DFT results

We ran transition-state theory on r2SCAN+rVV10 on dichlorobis(cyclopentadienyl)hafnium adsorbed on a full inhibitor layer of bis(dimethylamino)dimethylsilane (bound by SiMe2(NMe2)2 + H* → SiC4H12N* + C2H7N; 1.7 per nm²), less one molecule per cell, on amorphous HfO2 with 6.7×10¹⁴ OH/cm² (in-plane cell area 1.19 nm²) (remark: not checked against measurements; one patch of a glass that a learned potential made; with estimated vibrations) and found that its E_a(molecular desorption, 250 °C) in the Arrhenius rate law is 1.20 eV, its log10 of the prefactor of molecular desorption in s⁻¹ at 250 °C is 17.6, its log10 k_des (k_des in s⁻¹) for desorption of the intact molecule at 150 °C is 3.3, its log10 k_des (k_des in s⁻¹) for desorption of the intact molecule at 250 °C is 6.1 and its log10 k_des (k_des in s⁻¹) for desorption of the intact molecule at 350 °C is 7.9.
When MoCl5 adsorbed on a full inhibitor layer of butanethiol (bound by BuSH → C4H9S* + ½ H2; 5.7 per nm²), less one molecule per cell, on Ru (0001), bare (in-plane cell area 1.57 nm²) is calculated with transition-state theory on rev-vdW-DF2//r2SCAN+rVV10 (remark: not checked against measurements; it binds more strongly between the inhibitors; the adsorbed precursor is ionized, so this holds only at about one per cell; with estimated vibrations), the E_a(molecular desorption, 400 °C) in the Arrhenius rate law is 1.51 eV, the log10 k_des (k_des in s⁻¹) for desorption of the intact molecule at 250 °C is 2.2, the log10 k_des (k_des in s⁻¹) for desorption of the intact molecule at 400 °C is 5.5 and the log10 k_des (k_des in s⁻¹) for desorption of the intact molecule at 550 °C is 7.6.
We ran transition-state theory on optB88-vdW//r2SCAN+rVV10 on bis(ethylcyclopentadienyl)ruthenium adsorbed on a full inhibitor layer of 1,3-dimethylimidazol-2-ylidene (bound by IMe + H* → C5H9N2*; 0.7 per nm²) on amorphous SiO2 with 4.1×10¹⁴ OH/cm² (in-plane cell area 1.45 nm²) (remark: not checked against measurements; one patch of a glass that a learned potential made; the slab has a lower form; with estimated vibrations) and found that its E_a(molecular desorption, 250 °C) in the Arrhenius rate law is 1.20 eV, its log10 k_des (k_des in s⁻¹) for desorption of the intact molecule at 150 °C is 3.9, its log10 k_des (k_des in s⁻¹) for desorption of the intact molecule at 250 °C is 6.7 and its log10 k_des (k_des in s⁻¹) for desorption of the intact molecule at 350 °C is 8.5.
We ran transition-state theory on optB88-vdW//r2SCAN+rVV10 on butyl(dimethylamino)dimethylsilane adsorbed on Cu (111), bare (in-plane cell area 1.48 nm²) (remark: not checked against measurements) and found that its E_a(molecular desorption, 250 °C) in the Arrhenius rate law is 1.10 eV, its log10 k_des (k_des in s⁻¹) for desorption of the intact molecule at 150 °C is 6.2, its log10 k_des (k_des in s⁻¹) for desorption of the intact molecule at 250 °C is 8.8, its log10 k_des (k_des in s⁻¹) for desorption of the intact molecule at 350 °C is 10.4 and its log10 k_des (k_des in s⁻¹) for desorption of the intact molecule at 450 °C is 11.6.
When MoF6 adsorbed on a full inhibitor layer of butanethiol (bound by BuSH → C4H9S* + ½ H2; 5.6 per nm²), less one molecule per cell, on bare TiN(100) (1.78 nm² cell) is calculated with transition-state theory on rev-vdW-DF2//r2SCAN+rVV10 (remark: not checked against measurements; it binds more strongly between the inhibitors; the adsorbed precursor is ionized, so this holds only at about one per cell; the reference layer relaxed to a lower form; with estimated vibrations), the E_a(molecular desorption, 400 °C) in the Arrhenius rate law is 0.75 eV, the log10 k_des (k_des in s⁻¹) for desorption of the intact molecule at 250 °C is 8.0, the log10 k_des (k_des in s⁻¹) for desorption of the intact molecule at 400 °C is 9.7 and the log10 k_des (k_des in s⁻¹) for desorption of the intact molecule at 550 °C is 10.7.
When bis(ethylcyclopentadienyl)ruthenium adsorbed on a full inhibitor layer of ethanol (bound by EtOH + OH* → C2H5O* + H2O; 4.5 per nm²), less one molecule per cell, on hydroxylated monoclinic ZrO2(-111), with 4.5 bridging OH per nm² (1.33 nm² cell) is calculated with transition-state theory on rev-vdW-DF2//r2SCAN+rVV10 (remark: not checked against measurements; with estimated vibrations), the E_a(molecular desorption, 250 °C) in the Arrhenius rate law is 0.62 eV, the log10 k_des (k_des in s⁻¹) for desorption of the intact molecule at 150 °C is 10.8 and the log10 k_des (k_des in s⁻¹) for desorption of the intact molecule at 250 °C is 12.3.
We ran transition-state theory on optB88-vdW//r2SCAN+rVV10 on MoCl5 adsorbed on a full inhibitor layer of CF3COOH (bound by CF3COOH + NH2* → C2O2F3* + NH3; 3.4 per nm²), less one molecule per cell, on a-Si3N4 with an areal density of 4.3 per nm² for NH2 and 4.3 per nm² for NH (in-plane cell area 1.16 nm²) (remark: not checked against measurements; one patch of a glass that a learned potential made; the slab has a lower form; with estimated vibrations) and found that its E_a(molecular desorption, 400 °C) in the Arrhenius rate law is 1.20 eV, its log10 k_des (k_des in s⁻¹) for desorption of the intact molecule at 250 °C is 6.5, its log10 k_des (k_des in s⁻¹) for desorption of the intact molecule at 400 °C is 9.1 and its log10 k_des (k_des in s⁻¹) for desorption of the intact molecule at 550 °C is 10.7.
When MoO2Cl2 adsorbed on a full inhibitor layer of aniline (bound by aniline + OH* → C6H6N* + H2O; 3.9 per nm²), less one molecule per cell, on amorphous Ta2O5 with 4.7 OH per nm² (1.27 nm² cell) is calculated with transition-state theory on HSE06-D3(BJ)//r2SCAN+rVV10 (remark: not checked against measurements; one patch of a glass that a learned potential made; the slab has a lower form; with estimated vibrations), the E_a(molecular desorption, 400 °C) in the Arrhenius rate law is 0.74 eV, the log10 k_des (k_des in s⁻¹) for desorption of the intact molecule at 250 °C is 10.5, the log10 k_des (k_des in s⁻¹) for desorption of the intact molecule at 400 °C is 12.2 and the log10 k_des (k_des in s⁻¹) for desorption of the intact molecule at 550 °C is 13.2.
When bis(ethylbenzene)molybdenum adsorbed on a full inhibitor layer of 3-hexyne (bound by hexyne → C6H9* + ½ H2; 3.3 per nm²) on bare Mo(110) (1.54 nm² cell) is calculated with transition-state theory on optB88-vdW//r2SCAN+rVV10 (remark: not checked against measurements; a structure isn't fully relaxed; with estimated vibrations), the E_a(molecular desorption, 250 °C) in the Arrhenius rate law is 0.91 eV, the log10 k_des (k_des in s⁻¹) for desorption of the intact molecule at 150 °C is 7.6, the log10 k_des (k_des in s⁻¹) for desorption of the intact molecule at 250 °C is 9.7 and the log10 k_des (k_des in s⁻¹) for desorption of the intact molecule at 350 °C is 11.1.
We ran transition-state theory on r2SCAN+rVV10 on MoO2Cl2 adsorbed on a full inhibitor layer of 3-hexyne (bound by hexyne + H* → C6H11*; 2.7 per nm²), less one molecule per cell, on amorphous TiO2 with 4.1×10¹⁴ OH/cm² (in-plane cell area 1.46 nm²) (remark: not checked against measurements; one patch of a glass that a learned potential made; with estimated vibrations) and found that its E_a(molecular desorption, 400 °C) in the Arrhenius rate law is 1.02 eV, its log10 of the prefactor of molecular desorption in s⁻¹ at 400 °C is 17.6, its log10 k_des (k_des in s⁻¹) for desorption of the intact molecule at 250 °C is 7.7, its log10 k_des (k_des in s⁻¹) for desorption of the intact molecule at 400 °C is 9.9 and its log10 k_des (k_des in s⁻¹) for desorption of the intact molecule at 550 °C is 11.3.
When bis(ethylcyclopentadienyl)ruthenium adsorbed on bare WC(0001), ending in W (in-plane cell area 0.88 nm²) is calculated with transition-state theory on rev-vdW-DF2//r2SCAN+rVV10 (remark: not checked against measurements; crowded by its periodic images; the adsorbed molecule has a nearly broken bond), the E_a(molecular desorption, 250 °C) in the Arrhenius rate law is 3.20 eV, the log10 k_des (k_des in s⁻¹) for desorption of the intact molecule at 150 °C is -19.3, the log10 k_des (k_des in s⁻¹) for desorption of the intact molecule at 250 °C is -12.0, the log10 k_des (k_des in s⁻¹) for desorption of the intact molecule at 350 °C is -7.0 and the log10 k_des (k_des in s⁻¹) for desorption of the intact molecule at 450 °C is -3.5.
When bis(ethylcyclopentadienyl)ruthenium adsorbed on a full inhibitor layer of bis(dimethylamino)dimethylsilane (bound by SiMe2(NMe2)2 + H* → SiC4H12N* + C2H7N; 1.8 per nm²) on amorphous Al2O3 with 7.2×10¹⁴ OH/cm² (in-plane cell area 1.11 nm²) is calculated with transition-state theory on optB88-vdW//r2SCAN+rVV10 (remark: not checked against measurements; one patch of a glass that a learned potential made; the slab has a lower form; with estimated vibrations), the E_a(molecular desorption, 250 °C) in the Arrhenius rate law is 0.84 eV, the log10 k_des (k_des in s⁻¹) for desorption of the intact molecule at 150 °C is 8.2, the log10 k_des (k_des in s⁻¹) for desorption of the intact molecule at 250 °C is 10.2 and the log10 k_des (k_des in s⁻¹) for desorption of the intact molecule at 350 °C is 11.4.
When Mo(CO)6 adsorbed on a full inhibitor layer of (dimethylamino)trimethylsilane (bound by SiMe3(NMe2) → SiC5H14N* + ½ H2; 2.0 per nm²) on W (110), bare (in-plane cell area 1.48 nm²) is calculated with transition-state theory on optB88-vdW//r2SCAN+rVV10 (remark: not checked against measurements; it binds more strongly between the inhibitors; with estimated vibrations), the E_a(molecular desorption, 250 °C) in the Arrhenius rate law is 0.50 eV, the log10 k_des (k_des in s⁻¹) for desorption of the intact molecule at 150 °C is 10.5, the log10 k_des (k_des in s⁻¹) for desorption of the intact molecule at 250 °C is 11.6 and the log10 k_des (k_des in s⁻¹) for desorption of the intact molecule at 350 °C is 12.4.
When (1,3-cyclohexadiene)(p-cymene)ruthenium adsorbed on model native oxide of W: a-WO3, 4.1 OH nm⁻² (in-plane cell area 1.46 nm²) is calculated with transition-state theory on HSE06-D3(BJ)//r2SCAN+rVV10 (remark: not checked against measurements; an electron probably moves on adsorption; its electronic state is in doubt; one patch of a glass that a learned potential made; the adsorbed molecule is an ion), the E_a(molecular desorption, 250 °C) in the Arrhenius rate law is 1.10 eV, the log10 k_des (k_des in s⁻¹) for desorption of the intact molecule at 150 °C is 5.4, the log10 k_des (k_des in s⁻¹) for desorption of the intact molecule at 250 °C is 7.9, the log10 k_des (k_des in s⁻¹) for desorption of the intact molecule at 350 °C is 9.6 and the log10 k_des (k_des in s⁻¹) for desorption of the intact molecule at 450 °C is 10.8.
We ran transition-state theory on optB88-vdW//r2SCAN+rVV10 on HfCl4 adsorbed on a full inhibitor layer of aniline (bound by aniline → C6H6N* + ½ H2; 4.3 per nm²), less one molecule per cell, on bare NiAl(110) (0.92 nm² cell) (remark: not checked against measurements; with estimated vibrations) and found that its E_a(molecular desorption, 250 °C) in the Arrhenius rate law is 0.67 eV, its log10 k_des (k_des in s⁻¹) for desorption of the intact molecule at 150 °C is 8.4, its log10 k_des (k_des in s⁻¹) for desorption of the intact molecule at 250 °C is 9.9 and its log10 k_des (k_des in s⁻¹) for desorption of the intact molecule at 350 °C is 10.9.
When Mo(CO)6 adsorbed on bare Pt(111) (1.07 nm² cell) is calculated with transition-state theory on optB88-vdW//r2SCAN+rVV10 (remark: not checked against measurements; a lower, reacted state exists; its electronic state is in doubt), the E_a(molecular desorption, 250 °C) in the Arrhenius rate law is 2.07 eV, the log10 k_des (k_des in s⁻¹) for desorption of the intact molecule at 150 °C is -6.0, the log10 k_des (k_des in s⁻¹) for desorption of the intact molecule at 250 °C is -1.3, the log10 k_des (k_des in s⁻¹) for desorption of the intact molecule at 350 °C is 1.9 and the log10 k_des (k_des in s⁻¹) for desorption of the intact molecule at 450 °C is 4.2.